When an O atom (bonded to 1 In and 3 Ga; 3.89 Å from the defect) at an O vacancy (charge 0; the missing O was bonded to 1 In and 2 Ga; nearest metals Ga at 1.7 Å, In at 2.0 Å, Ga at 2.1 Å, Ga at 3.0 Å and Zn at 3.3 Å) in amorphous InGaZnO4 cooled from the melt at 270 K/ps is calculated with LAK on r²SCAN geometries (remark: such values missed their lab check; a learned potential made the glass), the ¹⁷O QCC (C_Q) is -1.94 MHz.